{"formula": "RhPt3In", "case": "(001) film, about 8 Å thick ({110} on the underlying tetragonal axes)", "xc": "optPBE-vdW", "density of states within about 0.2 eV of the Fermi level [states/eV per atom]": 1.111}
{"formula": "HgZn3Te4", "sg": "#8", "xc": "PBEsol+D3(BJ)", "calculated band gap [eV]": 0.63}
{"formula": "SnTaVS6", "sg": "#8", "case": "nanosheet, 2 ML", "xc": "rev-vdW-DF2", "density of states within about 0.2 eV of the Fermi level [states/eV per atom]": 0.415, "spin polarisation near the Fermi level [%]": 33.00, "largest spin moment on one atom [μB]": 0.976}
{"formula": "YIrBi", "sg": "#157", "xc": "GGA-PBEsol", "density of states within about 0.4 eV of the Fermi level [states/eV per atom]": 0.483}
{"formula": "RbC2O2", "sg": "#2", "case": "N-on-C substitution, site fraction 1/12", "xc": "SOGGA11", "net spin moment of the cell [μB]": 1, "largest spin moment on one atom [μB]": 0.229}
{"formula": "MnAs2F12", "case": "neutral missing F atom (site 5 of 6) in a sheet, 45-site supercell", "xc": "HISS", "electron affinity [eV]": 8.25}
{"formula": "In6CP2", "sg": "#2", "xc": "HSE", "density of states within about 0.4 eV of the Fermi level [states/eV per atom]": 0.233}
{"formula": "chalcopyrite cadmium tin phosphide", "sg": "#122", "case": "Ti-on-Sn substitution, site fraction 1/8", "xc": "MS1", "calculated widest gap near the Fermi level [eV]": 1.168, "calculated gap between filled and empty levels [eV]": 1.168, "observed": "undoped CdSnP2 (chalcopyrite, I-42d): band gap = 1.17 eV"}
{"formula": "CaMg2Rh (010) surface", "sg": "#62", "case": "slab thickness = 3.9 Å", "xc": "optPBE-vdW", "remark": "doubtful: it includes the strain energy of another functional's geometry", "surface energy [J/m2]": 0.84}
{"formula": "Sc5Co4Ga (110) surface", "sg": "#123", "case": "slab thickness = 4.4 Å", "xc": "HSE", "calculated band gap [eV]": 0.00}
{"formula": "Ba4PtPdBr2", "sg": "P2/m", "case": "neutral Pd-on-Br antisite (site 2 of 2), 32-atom cell", "xc": "vdW-DF-cx", "density of states within about 0.4 eV of the Fermi level [states/eV per atom]": 0.482}
{"formula": "WMo", "sg": "#129", "case": "neutral missing W atom (site 1 of 2), 32-site supercell, μ_W at the W-rich limit", "xc": "GGA-PBEsol", "remark": "doubtful", "defect formation energy [eV]": 3.27}
{"formula": "HfNiP", "sg": "Pnma", "case": "neutral Ni vacancy, 24-atom cell", "xc": "r²SCAN", "mean outward shift of the defect site's first shell of neighbours [Å]": -0.028, "largest shift of a host atom [Å]": 0.092}
{"formula": "Tl4ZrSe4", "sg": "#12", "case": "nanosheet, 2 ML", "xc": "LDA", "calculated band gap [eV]": 0.94}
{"formula": "BaAgSi", "sg": "P63/mmc", "case": "(11-20) surface, 6.6 Å film", "xc": "r²SCAN", "density of states within about 0.2 eV of the Fermi level [states/eV per atom]": 0.736}
{"formula": "HfPtGe (001) surface", "sg": "#62", "case": "slab thickness = 7.6 Å", "xc": "LDA", "remark": "doubtful: it includes the strain energy of another functional's geometry", "surface energy [J/m2]": 2.32}
{"formula": "Ti10CuSb5", "sg": "#5", "xc": "HSE", "density of states within about 0.4 eV of the Fermi level [states/eV per atom]": 0.531}
{"formula": "La2GeI2", "sg": "P-3m1", "xc": "HISS", "calculated smallest direct gap [eV]": 0.891, "hole mass (harmonic mean over directions) [m_e]": 0.742}
{"formula": "RbSmC2O6 (001) surface", "sg": "#15", "case": "slab thickness = 13.3 Å", "xc": "GGA-PBEsol", "surface energy [J/m2]": 0.31}
{"formula": "Ti3CrC4", "sg": "#166", "case": "neutral missing Ti atom (site 2 of 2), 32-atom host supercell, chemical potentials taken from the elemental phases", "xc": "HSE", "remark": "doubtful: it includes the strain energy of another functional's geometry", "defect formation energy [eV]": 10.00}
{"formula": "double perovskite Cs2NaYbCl6", "case": "Sr-on-Na substitution, site fraction 1/4", "xc": "r²SCAN", "substitution energy [eV]": 1.16}
{"formula": "Li3HTeO4", "sg": "P21/m", "case": "Pb substituting for Li (site 1 of 2), 1 in 12", "xc": "r2SCAN+D3(BJ)", "lattice constant a [Å]": 5.431, "lattice constant b [Å]": 6.466, "lattice constant c [Å]": 6.956, "mean distance from the doped site to its 4 nearest neighbours [Å]": 2.366, "change in volume per atom [%]": 14.04}
{"formula": "PdAlPb", "sg": "F-43m", "xc": "r²SCAN", "volume [Å³/atom]": 21.2}
{"formula": "HfZrSbAs (11-20) surface", "sg": "#164", "case": "slab thickness = 3.9 Å", "xc": "PET-MAD-S 1.6 (machine-learned potential)", "surface energy [J/m2]": 1.13}
{"formula": "WFe2Al", "sg": "P4/mmm", "case": "Sn substituting for Al, 1 in 8", "xc": "r²SCAN", "remark": "doubtful", "spin polarisation near the Fermi level [%]": 0.19, "net spin moment of the cell [μB]": 0.467, "largest spin moment on one atom [μB]": 2.202}
{"formula": "4H-tin(IV) sulfide", "case": "Bi-on-S substitution (site 2 of 2), site fraction 1/16", "xc": "rVV10", "substitution energy [eV]": 1.78}
{"formula": "MgCd2Hg2Te5", "sg": "#160", "xc": "HSE", "calculated band gap [eV]": 0.81}
{"formula": "TiRuAl2", "sg": "F-43m", "case": "Zr substituting for Ti, 1 in 16", "xc": "r²SCAN", "substitution energy [eV]": 0.38}
{"formula": "Al4PAs3 (11-20) surface", "sg": "#156", "case": "slab thickness = 4.0 Å", "xc": "r²SCAN", "surface energy [J/m2]": 0.69}
{"formula": "Sr4MgZnAs4", "sg": "Cm", "xc": "r²SCAN", "hole mass (harmonic mean over directions) [m_e]": 0.354}
{"formula": "Zr2Cu2GeSiSb2", "sg": "P-4m2", "case": "neutral Si vacancy, 32-atom cell", "xc": "TASK", "density of states within about 0.4 eV of the Fermi level [states/eV per atom]": 0.215}
{"formula": "SnTe3 (100) surface", "sg": "#129", "case": "slab thickness = 8.8 Å", "xc": "r2SCAN+SOC", "remark": "doubtful: it includes the strain energy of another functional's geometry", "surface energy [J/m2]": 0.18}